Task: estimate the DFT (r2SCAN) result for S substituting for F (site 3 of 3) in SrGaF5 (space group C2/c) (1 in 20).
Answer: mean distance from the doped site to its nearest neighbour 2.295 Å and change in volume per atom -5.134 %

Task: estimate the hybrid DFT (HSE06) result for the S_O defect (site 2 of 3) in orthorhombic BaO6Cl2 (space group Fdd2, No. 43) (1 out of 24).
Answer: mean distance from the doped site to its nearest neighbour 2.021 Å and change in volume per atom 2.582 %